With DFT (r2SCAN), we obtain for Ni2Rh2IrPt2 [C2/m] a Ni 3d contribution to N(EF) in states per eV per Ni atom of 1.10, a Rh 4d contribution to N(EF) in states per eV per Rh atom of 1.34, an Ir 5d contribution to N(EF) in states per eV per Ir atom of 1.38 and a Pt 5d contribution to N(EF) in states per eV per Pt atom of 0.92.
Calculations on Ti2VB2 [Immm] with DFT (r2SCAN) yield a Ti 3d contribution to N(EF) in states per eV per Ti atom of 0.83, a V 3d contribution to N(EF) in states per eV per V atom of 0.85 and a B 2p contribution to N(EF) in states per eV per B atom of 0.10.
Calculations on TiNi5Si [P4/mmm] with DFT (r2SCAN) yield a Ti 3d contribution to N(EF) in states per eV per Ti atom of 0.13, a Ni 3d contribution to N(EF) in states per eV per Ni atom of 0.14 and a Si 3p contribution to N(EF) in states per eV per Si atom of 0.22.
With DFT (r2SCAN), we obtain for Sc4Ir2PdZn [R-3m] a Sc 3d contribution to N(EF) in states per eV per Sc atom of 0.48, an Ir 5d contribution to N(EF) in states per eV per Ir atom of 0.40, a Pd 4d contribution to N(EF) in states per eV per Pd atom of 0.29 and a Zn 3d contribution to N(EF) in states per eV per Zn atom of 0.010.
With DFT (r2SCAN), we obtain for Cu4Au11Zn9 [Cmmm] a Cu 3d contribution to N(EF) in states per eV per Cu atom of 0.077, an Au 5d contribution to N(EF) in states per eV per Au atom of 0.065 and a Zn 3d contribution to N(EF) in states per eV per Zn atom of 0.005.
With DFT (r2SCAN), we obtain for BaLa4Al5 [P4/mmm] a Ba 5d contribution to N(EF) in states per eV per Ba atom of 0.66, a La 5d contribution to N(EF) in states per eV per La atom of 0.40, a La 4f contribution to N(EF) in states per eV per La atom of 0.057 and an Al 3p contribution to N(EF) in states per eV per Al atom of 0.26.
Calculations on La3Zn2In3 [Immm] with DFT (r2SCAN) yield a La 5d contribution to N(EF) in states per eV per La atom of 0.70, a La 4f contribution to N(EF) in states per eV per La atom of 0.096, a Zn 3d contribution to N(EF) in states per eV per Zn atom of 0.006, an In 5s contribution to N(EF) in states per eV per In atom of 0.041 and an In 5p contribution to N(EF) in states per eV per In atom of 0.28.
Calculations on YAg2CuF8 [P-1] with r²SCAN+U yield an Ag 4d contribution to N(EF) in states per eV per Ag atom of 1.33, an Y 4d contribution to N(EF) in states per eV per Y atom of 0.019, a Cu 3d contribution to N(EF) in states per eV per Cu atom of 0.018 and a F 2p contribution to N(EF) in states per eV per F atom of 0.14.
With DFT (r2SCAN), we obtain for Mg3AlSn2 [Cmmm] an Al 3p contribution to N(EF) in states per eV per Al atom of 0.33, a Sn 5s contribution to N(EF) in states per eV per Sn atom of 0.071 and a Sn 5p contribution to N(EF) in states per eV per Sn atom of 0.44.
Calculations on InTeS2 [R-3m] with r²SCAN+rVV10 yield an In 5s contribution to N(EF) in states per eV per In atom of 0.018, an In 5p contribution to N(EF) in states per eV per In atom of 0.026, a Te 5s contribution to N(EF) in states per eV per Te atom of 0.003, a Te 5p contribution to N(EF) in states per eV per Te atom of 1.13 and a S 3p contribution to N(EF) in states per eV per S atom of 0.060.
With r²SCAN+rVV10, we obtain for SrAg3Sb2 [C2/m] a Sr 4d contribution to N(EF) in states per eV per Sr atom of 0.18, an Ag 4d contribution to N(EF) in states per eV per Ag atom of 0.056, a Sb 5s contribution to N(EF) in states per eV per Sb atom of 0.032 and a Sb 5p contribution to N(EF) in states per eV per Sb atom of 0.44.
Calculations on Hf2GaN [R-3m] with DFT (r2SCAN) yield a Hf 5d contribution to N(EF) in states per eV per Hf atom of 0.49, a Ga 4s contribution to N(EF) in states per eV per Ga atom of 0.021, a Ga 4p contribution to N(EF) in states per eV per Ga atom of 0.17 and a N 2p contribution to N(EF) in states per eV per N atom of 0.067.